wurtzite AlN (P63mc), Zn on Al's site, charge +1, spin 1, about Cs symmetry, nucleus: Al with 4 N at 1.87 to 1.90 Å, 1.9 Å from the atom with the most spin, mean of 2 alike by PBEsol on HSE06 geometries (remark: the isotropic part lacks core polarization) -> isotropic ²⁷Al hyperfine coupling a -8.60 MHz, axial ²⁷Al hyperfine coupling b (A∥ = a + 2b) 0.41 MHz
alpha-Al2O3 (R-3c), Cl on O's site next to N on O's site, charge +1, spin 1/2, about C1 symmetry, nucleus: Al with 5 O at 1.85 to 2.00 Å and 1 N at 1.91 Å, 1.91 Å from the atom with the most spin by DD-PBE0 on HSE06 geometries (remark: the isotropic part lacks core polarization) -> isotropic ²⁷Al hyperfine coupling a -22.6 MHz, axial ²⁷Al hyperfine coupling b (A∥ = a + 2b) 1.82 MHz